DFT results

aluminum (Al) in P6/mmm, no. 191; RPBE (remark: doubtful: it includes the strain energy of another functional's geometry); E − E_fcc: 121.3 meV per atom
hexagonal close-packed nickel; WC (remark: doubtful: it includes the strain energy of another functional's geometry); E − E_fcc: 26.40 meV per atom
bcc lithium metal, relaxed from bcc; PET-MAD-S 1.6 (machine-learned potential); E − E_fcc: 10.49 meV per atom
4H-silver, P63/mmc starting geometry; r2SCAN meta-GGA (remark: doubtful: it includes the strain energy of another functional's geometry); E − E_fcc: 3.60 meV per atom
body-centered cubic iridium; LAK (remark: doubtful); E − E_fcc: 466.9 meV per atom
hcp platinum in P6₃/mmc, no. 194; rSCAN (remark: doubtful: it includes the strain energy of another functional's geometry); E − E_fcc: 68.49 meV per atom
alpha-titanium in P6₃/mmc, no. 194; DFT-LDA (remark: doubtful: it includes the strain energy of another functional's geometry); E − E_fcc: -54.85 meV per atom